DFT results

We ran PBEsol on Ba$_2$PdH$_4$ (I4/mmm) and found that its C$_{33}$ is 52.03 GPa, its C$_{44}$ is 5.39 GPa, its Hill-averaged Poisson ratio is 0.341, its isotropic aggregate V$_P$ is 3.043 km s⁻¹, its polycrystalline shear wave velocity is 1.495 km s⁻¹ and its Debye temperature (elastic) is 195.1 K.

When Ti3Mo3AgCu (R3) is calculated with PBEsol, the C$_{33}$ is 256.1 GPa, the C$_{44}$ is 85.97 GPa, the Hill-averaged Poisson ratio is 0.332, the isotropic aggregate V$_P$ is 5.777 km s⁻¹, the polycrystalline shear wave velocity is 2.899 km s⁻¹ and the Debye temperature (elastic) is 391.3 K.

We ran HSE06 on YZnSi (I41md) and found that its C$_{33}$ is 207.1 GPa, its C$_{44}$ is 63.84 GPa, its Hill-averaged Poisson ratio is 0.201, its isotropic aggregate V$_P$ is 5.934 km s⁻¹, its polycrystalline shear wave velocity is 3.632 km s⁻¹ and its Debye temperature (elastic) is 441.3 K.

When LaPd$_2$Au$_4$ (I4/mmm) is calculated with PBEsol, the C$_{33}$ is 234.0 GPa, the C$_{44}$ is 33.13 GPa, the Hill-averaged Poisson ratio is 0.371, the isotropic aggregate V$_P$ is 3.687 km s⁻¹, the polycrystalline shear wave velocity is 1.670 km s⁻¹ and the Debye temperature (elastic) is 211.8 K.

When In$_2$SiSTe$_2$ (P3m1) is calculated with HSE06, the C$_{33}$ is 17.57 GPa, the C$_{44}$ is 12.92 GPa, the Hill-averaged Poisson ratio is 0.284, the isotropic aggregate V$_P$ is 2.731 km s⁻¹, the polycrystalline shear wave velocity is 1.501 km s⁻¹ and the Debye temperature (elastic) is 166.3 K.

We ran PBEsol on Y$_2$ZnAl$_3$ (P6$_3$/mmc) and found that its C$_{33}$ is 124.7 GPa, its C$_{44}$ is 53.36 GPa, its Hill-averaged Poisson ratio is 0.220, its isotropic aggregate V$_P$ is 5.761 km s⁻¹, its polycrystalline shear wave velocity is 3.450 km s⁻¹ and its Debye temperature (elastic) is 422.7 K.

When SrPt$_2$GaAl (I$\bar{4}$m2) is calculated with PBEsol, the C$_{33}$ is 146.1 GPa, the C$_{44}$ is 38.69 GPa, the Drude plasma energy ħω_p averaged over directions is 5.878 eV, the basal-plane Drude plasma energy ħω_p is 6.405 eV, the Drude plasma frequency for light polarized along c is 4.647 eV and the directionally averaged resistivity–mean free path product is 11.03 10⁻¹⁶ Ω m².

We ran PBEsol on Zr$_3$CuZn$_2$ (P4/mmm) and found that its C$_{33}$ is 137.2 GPa, its C$_{44}$ is 53.50 GPa, its Drude plasma energy ħω_p averaged over directions is 3.389 eV, its basal-plane Drude plasma energy ħω_p is 3.368 eV, its Drude plasma frequency for light polarized along c is 3.431 eV and its directionally averaged resistivity–mean free path product is 14.65 10⁻¹⁶ Ω m².

We ran rVV10 on TiSn2S5Se (P3m1) and found that its C$_{33}$ is 36.10 GPa, its C$_{44}$ is 9.61 GPa and its Hill-averaged Poisson ratio is 0.264.

When LuRuIn$_5$ (P4/mmm) is calculated with HSE06, the C$_{33}$ is 123.5 GPa, the C$_{44}$ is 46.46 GPa, the Hill-averaged Poisson ratio is 0.277, the isotropic aggregate V$_P$ is 3.913 km s⁻¹, the polycrystalline shear wave velocity is 2.174 km s⁻¹ and the Debye temperature (elastic) is 255.4 K.

We ran PBEsol on Na$_2$BaSnBr$_6$ (R3) and found that its C$_{33}$ is 19.92 GPa, its C$_{44}$ is 7.33 GPa, its Hill-averaged Poisson ratio is 0.358, its isotropic aggregate V$_P$ is 2.503 km s⁻¹, its polycrystalline shear wave velocity is 1.178 km s⁻¹ and its Debye temperature (elastic) is 122.3 K.

We ran LDA on AuAgF6 (P312) and found that its C$_{33}$ is 110.4 GPa, its C$_{44}$ is 35.34 GPa, its Hill-averaged Poisson ratio is 0.375, its isotropic aggregate V$_P$ is 3.465 km s⁻¹, its polycrystalline shear wave velocity is 1.550 km s⁻¹ and its Debye temperature (elastic) is 219.9 K.

When NaSc2BiO6 (R3) is calculated with PBEsol, the C$_{33}$ is 179.6 GPa, the C$_{44}$ is 55.08 GPa, the Hill-averaged Poisson ratio is 0.297, the isotropic aggregate V$_P$ is 6.007 km s⁻¹, the polycrystalline shear wave velocity is 3.227 km s⁻¹ and the Debye temperature (elastic) is 460.0 K.

We ran PBEsol on LaLuP$_2$ (P4/mmm) and found that its C$_{33}$ is 200.2 GPa, its C$_{44}$ is 40.16 GPa, its Drude plasma energy ħω_p averaged over directions is 1.525 eV, its basal-plane Drude plasma energy ħω_p is 1.365 eV, its Drude plasma frequency for light polarized along c is 1.803 eV and its directionally averaged resistivity–mean free path product is 101.2 10⁻¹⁶ Ω m².

We ran PBEsol on CaMg2Cu2 (I4/mmm) and found that its C$_{33}$ is 85.33 GPa, its C$_{44}$ is 23.50 GPa, its Hill-averaged Poisson ratio is 0.316, its isotropic aggregate V$_P$ is 4.748 km s⁻¹, its polycrystalline shear wave velocity is 2.463 km s⁻¹ and its Debye temperature (elastic) is 302.1 K.

We ran PBEsol on BaCuGaSn$_2$ (I4mm) and found that its C$_{33}$ is 93.51 GPa, its C$_{44}$ is 44.04 GPa, its Drude plasma energy ħω_p averaged over directions is 5.153 eV, its basal-plane Drude plasma energy ħω_p is 5.757 eV, its Drude plasma frequency for light polarized along c is 3.658 eV and its directionally averaged resistivity–mean free path product is 16.51 10⁻¹⁶ Ω m².

We ran HSE06+D3(BJ) on ZrTiSe$_2$Te$_2$ (P3m1) and found that its C$_{33}$ is 66.50 GPa, its C$_{44}$ is 25.71 GPa and its Hill-averaged Poisson ratio is 0.194.

We ran PBEsol on LaPdGe$_2$Si (I4mm) and found that its C$_{33}$ is 151.7 GPa, its C$_{44}$ is 57.57 GPa, its Drude plasma energy ħω_p averaged over directions is 4.764 eV, its basal-plane Drude plasma energy ħω_p is 5.460 eV, its Drude plasma frequency for light polarized along c is 2.908 eV and its directionally averaged resistivity–mean free path product is 18.64 10⁻¹⁶ Ω m².

When Zn₂Au₂LaMg (P3̄m1) is calculated with HSE06, the C$_{33}$ is 102.1 GPa, the C$_{44}$ is 1.96 GPa and the Hill-averaged Poisson ratio is 0.421.

When Ti$_6$AuAs$_2$ (P$\bar{6}$2m) is calculated with PBEsol, the C$_{33}$ is 200.3 GPa, the C$_{44}$ is 87.00 GPa, the Hill-averaged Poisson ratio is 0.286, the isotropic aggregate V$_P$ is 5.839 km s⁻¹, the polycrystalline shear wave velocity is 3.196 km s⁻¹ and the Debye temperature (elastic) is 419.8 K.

When Zn$_2$PtAg (P4/mmm) is calculated with PBEsol, the C$_{33}$ is 162.8 GPa, the C$_{44}$ is 60.03 GPa, the Drude plasma energy ħω_p averaged over directions is 7.227 eV, the basal-plane Drude plasma energy ħω_p is 6.555 eV, the Drude plasma frequency for light polarized along c is 8.411 eV and the directionally averaged resistivity–mean free path product is 11.72 10⁻¹⁶ Ω m².

We ran PBEsol on Ba2AuP (R-3m) and found that its C$_{33}$ is 34.51 GPa, its C$_{44}$ is 22.53 GPa, its Hill-averaged Poisson ratio is 0.286, its isotropic aggregate V$_P$ is 2.881 km s⁻¹, its polycrystalline shear wave velocity is 1.576 km s⁻¹ and its Debye temperature (elastic) is 160.4 K.

When RuCoNiAl$_3$ (P3m1) is calculated with PBEsol, the C$_{33}$ is 378.5 GPa, the C$_{44}$ is 87.17 GPa, the Drude plasma energy ħω_p averaged over directions is 4.337 eV, the basal-plane Drude plasma energy ħω_p is 4.339 eV, the Drude plasma frequency for light polarized along c is 4.332 eV and the directionally averaged resistivity–mean free path product is 13.42 10⁻¹⁶ Ω m².

We ran PBEsol on NbMoCu$_2$Al$_4$ (P$\bar{4}$m2) and found that its C$_{33}$ is 213.4 GPa, its C$_{44}$ is 82.04 GPa and its Hill-averaged Poisson ratio is 0.350.